First-principles data

In5Al2N3As4 in R3m, Mg substituting for In (site 5 of 5), 1 in 15; PET-MAD-S 1.6 (machine-learned potential); substitution energy -0.6 eV